Task: estimate the DFT (r2SCAN) result for Sr$_2$PtAl$_3$ (P6$_3$/mmc).
Answer: imaginary part of the interband dielectric function at 0.5 eV 44, imaginary part of the interband dielectric function at 0.75 eV 32, imaginary part of the interband dielectric function at 1 eV 26, imaginary part of the interband dielectric function at 1.25 eV 20, imaginary part of the interband dielectric function at 1.5 eV 21 and imaginary part of the interband dielectric function at 2 eV 17

Task: estimate the DFT (r2SCAN) result for Ti$_4$Ta$_2$C$_5$ (C2/m).
Answer: bulk resistivity times mean free path along the axis where the product is largest 21.0 ×10⁻¹⁶ Ω m²

Q: What does DFT (r2SCAN) give for RbBaRhH$_6$ (F$\bar{4}$3m)?
A: The highest H NQR frequency is 0.053 MHz.

Q: What does DFT (r2SCAN) give for YTa6Sn6 (P6/mmm)?
A: The plasma frequency ω$_p$ is 2.41 eV, the rms electron group velocity at E$_F$ is 5.25 ×10⁵ m/s, the interconnect figure of merit ρλ is 46.9 ×10⁻¹⁶ Ω m², the minimum plasma frequency is 1.70 eV, the highest plasma frequency ω$_p$ in any direction is 2.69 eV and the product of bulk resistivity and mean free path (ρ$_{0λ}$) along the optimal axis is 38.4 ×10⁻¹⁶ Ω m².

Q: What does DFT (r2SCAN) give for CaGa$_4$ (C2/m)?
A: The average net Bader charge per Ca atom is 1.41 e and the average net Bader charge per Ga atom is -0.35 e.

Task: estimate the r2SCAN+U shifted to the HSE06 gap result for V2OF5 (P1).
Answer: direct-transition absorption onset at α = 1 × 10⁴ cm⁻¹ 3.11 eV, calculated energy difference ΔE (absorption onset minus band gap) 0.27 eV, direct-transition absorption onset at α = 10 × 10⁴ cm⁻¹ 3.36 eV, direct optical absorption coefficient α at λ = 589 nm 0.00 per μm and ideal solar cell efficiency for a 0.5 μm thick absorber with direct absorption only 3.5 %

Task: estimate the DFT (r2SCAN) result for SrCa$_2$Zn$_4$ (Immm).
Answer: imaginary part of the interband dielectric function at 3 eV 2.8 and imaginary part of the interband dielectric function at 5 eV 3.5

Task: estimate the r2SCAN+rVV10 shifted to the HSE06 gap result for C12H10ClNO2Ru (P-1).
Answer: long-wavelength index of refraction 1.90, electronic contribution to the dielectric constant 3.60, refractive index at 589 nm 1.96, zero-frequency electronic birefringence Δn(0) 0.256, 589 nm birefringence 0.299 and V$_d$ 20

Q: What does DFT (r2SCAN) give for CaSiN$_2$ (P2$_1$/c)?
A: The G is 39.3 GPa, the Young's modulus is 106 GPa, the negative ratio of transverse to axial strain is 0.35, the crystallographic density D$_x$ is 3.18 g/cc, the inverse volume compressibility is 119 GPa and the universal anisotropic index is 1.9.

Task: estimate the r2SCAN+U shifted to the HSE06 gap result for Cr2W3O12 (R-3).
Answer: long-wavelength index of refraction 1.84, electronic contribution to the dielectric constant 3.40, refractive index at 589 nm 1.88, zero-frequency electronic birefringence Δn(0) 0.016, 589 nm birefringence 0.017 and V$_d$ 30

Task: estimate the r2SCAN shifted to the HSE06 gap result for CuAlF5 (Immm).
Answer: long-wavelength index of refraction 1.42, electronic contribution to the dielectric constant 2.01, refractive index at 589 nm 1.43, zero-frequency electronic birefringence Δn(0) 0.029, 589 nm birefringence 0.030 and V$_d$ 91

Q: What does DFT (r2SCAN) give for Ca2Mg5Zn4 (Immm)?
A: The real part of the relative permittivity at 633 nm is -21 and the ε$_2$ at 633 nm is 16.

Task: estimate the DFT (r2SCAN) result for Ba$_2$Ni$_4$InSn (P$\bar{3}$m1).
Answer: nearest-neighbour Ni–In distance 2.56 Å, nearest-neighbour Ni–Sn distance 2.56 Å and nearest-neighbour Ba–Ni distance 2.99 Å

Task: estimate the hybrid DFT (HSE06) result for AgHg$_2$InS$_4$ (I$\bar{4}$2m).
Answer: calculated E$_g$^dir 0.88 eV, calculated electronic band gap E$_g$ with SOC included 0.87 eV and calculated SOC-corrected minimum direct gap 0.87 eV

Q: What does r2SCAN + spin-orbit coupling give for NaCHN$_4$·H$_2$O (Pmma)?
A: The SOC-induced valence-band spin splitting is 0.00 meV, the valence-band spin-splitting constant is 0.00 eV Å, the spin splitting of the conduction band is 0.00 meV and the coefficient α of the linear-in-k spin splitting in the conduction band is 0.00 eV Å.

Task: estimate the DFT (r2SCAN) result for Sr$_2$PdAg$_3$ (Pmm2).
Answer: average volume per atom 25.8 A^3/atom